Calculated properties

| compound | system | functional | remark | shortest bond length Ga-O [Å] | longest bond length Ga-O [Å] | bond length Ga-N (to the adsorbate) [Å] |
|---|---|---|---|---|---|---|
| amorphous InGaZnO4 surface with OH at an areal density of 6.9 nm⁻² | surface Ga atom (bonded to 3 O, and to N of the adsorbate; 1.0 Å below the adsorbate-free surface's top heavy atom) beside the adsorbed product of the step O-H* + O-Zr(NMe2)3* → (O)2Zr(NMe2)2* + HNMe2 (earlier: Zr(NMe2)4 binds at O-H and loses NMe2 as HNMe2), surface coverage 0.86 nm⁻² | r2SCAN+rVV10 | one small patch, and a learned potential made the glass; the surface is metastable, as it has a lower form; the product may have lower forms | 1.85 | 1.91 | 1.91 |